First-principles data

LaWB4 (Pbam); r²SCAN; G-modulus 172 GPa; Young's modulus E 402 GPa
WCa₂BaO₆ (#146); r²SCAN+U; G-modulus 59 GPa; Young's modulus E 150 GPa
WTiO₅ (#85); r²SCAN+U; G-modulus 39 GPa; Young's modulus E 85 GPa
ScSiS (#156); GGA-PBEsol; G-modulus 53 GPa; Young's modulus E 136 GPa
RuSc₂B₂ (#65); r²SCAN; G-modulus 107 GPa; Young's modulus E 265 GPa
Sc2HfAu3 (P21/m); r²SCAN; G-modulus 37 GPa; Young's modulus E 102 GPa
Mo₇La₇O₃₀ (#2); r²SCAN+U; G-modulus 56 GPa; Young's modulus E 144 GPa
ZnSnGe4As2 (P-4m2); r²SCAN+rVV10; G-modulus 42 GPa; Young's modulus E 103 GPa
AgYO₂ (#14); r²SCAN; G-modulus 41 GPa; Young's modulus E 110 GPa
TaZrC₂ (#129); r²SCAN; G-modulus 209 GPa; Young's modulus E 503 GPa
InPb2 (P-3m1); r²SCAN; G-modulus 6 GPa; Young's modulus E 16 GPa
FeCa₆N₅ (#5); r²SCAN; G-modulus 35 GPa; Young's modulus E 90 GPa